Calculated properties

Tl3Pb2BiSe6 [C2/m] | r2SCAN+rVV10 | volume-normalised absorption cross-section of a small spherical particle in water over 400–700 nm 9.1 μm²/μm³ | volume-normalised absorption cross-section of a small spherical particle in water over 700–1350 nm 7.8 μm²/μm³